r2SCAN run on an O vacancy near the interface of SiO2 on Si(001) (model 3), 5.7 Å into the amorphous SiO2 from interface 1, total charge 0, reaction: Si-Si + H2O → Si-OH + H-Si (remark: one path at one site in one model; not checked against measurements) finished: IS energy referenced to the separated reactants, neutral site and gas-phase H2O = -0.38 eV, E_TS − E(site⁰) − E(H2O, gas) = 0.96 eV, FS energy referenced to the separated reactants, neutral site and gas-phase H2O = -2.19 eV
HISS run on V_O near the GeO2/Ge(001) interface, 1.9 Å into the amorphous GeO2 from interface 1, total charge 0, reaction: Ge-Ge + H2O → Ge-OH + H-Ge (remark: one path at one site in one model; may include a change elsewhere in the stack; not checked against measurements) finished: IS energy referenced to the separated reactants, neutral site and gas-phase H2O = -0.20 eV
r2SCAN run on oxygen vacancy near the a-Al2O3/a-SiO2 interface, 0.9 Å into the amorphous SiO2 from interface 1, total charge 0, reaction: Si-Si + H2O → Si-OH + H-Si (remark: one path at one site in one model; an end point may not be fully relaxed; not checked against measurements) finished: IS energy referenced to the separated reactants, neutral site and gas-phase H2O = -0.33 eV
RPBE run on O vacancy near the interface of orthorhombic HfO2(100) on amorphous SiO2, 1.9 Å into the amorphous SiO2 from interface 1, total charge 0, reaction: Si-Si + H2O → Si-OH + H-Si (remark: one path at one site in one model; the bonds that change differ from those named; not checked against measurements) finished: IS energy referenced to the separated reactants, neutral site and gas-phase H2O = 0.03 eV, E_TS − E(site⁰) − E(H2O, gas) = 2.31 eV, FS energy referenced to the separated reactants, neutral site and gas-phase H2O = 0.95 eV